{"formula": "BiOCl on GeH", "xc": "HSE06 with r²SCAN's spin-orbit shift", "computed bandgap of the bottom layer [eV]": 1.95, "computed bandgap of the top layer [eV]": 3.51}
{"formula": "2D heterostructure HfNCl/Sb2Te3", "xc": "HSE06 with r²SCAN's spin-orbit shift", "computed bandgap of the bottom layer [eV]": 0.718, "computed bandgap of the top layer [eV]": 3.37}
{"formula": "2D heterostructure BiTeBr/ZrSeS", "xc": "HSE06 with r²SCAN's spin-orbit shift", "computed bandgap of the bottom layer [eV]": 1.38, "computed bandgap of the top layer [eV]": 1.41}
{"formula": "2D heterostructure MoS2/BiBrTe", "xc": "HSE06 with r²SCAN's spin-orbit shift", "computed bandgap of the bottom layer [eV]": 1.41, "computed bandgap of the top layer [eV]": 2.07}
{"formula": "ZrS2 on PtTeSe", "xc": "HSE06 with r²SCAN's spin-orbit shift", "computed bandgap of the bottom layer [eV]": 1.13, "computed bandgap of the top layer [eV]": 1.98}
{"formula": "PtSeS on MoSe2", "xc": "HSE06 with r²SCAN's spin-orbit shift", "computed bandgap of the bottom layer [eV]": 1.79, "computed bandgap of the top layer [eV]": 2.11}
{"formula": "2D heterostructure WSSe/ZrSeS", "xc": "HSE06 with r²SCAN's spin-orbit shift", "computed bandgap of the bottom layer [eV]": 1.38, "computed bandgap of the top layer [eV]": 1.90}
{"formula": "2D heterostructure BiOCl/PtSe2", "xc": "HSE06 with r²SCAN's spin-orbit shift", "computed bandgap of the bottom layer [eV]": 1.74, "computed bandgap of the top layer [eV]": 3.51}
{"formula": "2D heterostructure MgPSe3/MoSeS", "xc": "HSE06 with r²SCAN's spin-orbit shift", "computed bandgap of the bottom layer [eV]": 1.94, "computed bandgap of the top layer [eV]": 3.04}
{"formula": "2D heterostructure WSe2/SnS2", "xc": "HSE06 with r²SCAN's spin-orbit shift", "computed bandgap of the bottom layer [eV]": 2.46, "computed bandgap of the top layer [eV]": 1.72}
{"formula": "2D heterostructure SrFI/HfNI", "xc": "HSE06 with r²SCAN's spin-orbit shift", "computed bandgap of the bottom layer [eV]": 1.37, "computed bandgap of the top layer [eV]": 5.42}
{"formula": "2D heterostructure WTe2/WSeTe", "xc": "HSE06 with r²SCAN's spin-orbit shift", "computed bandgap of the bottom layer [eV]": 1.49, "computed bandgap of the top layer [eV]": 1.14}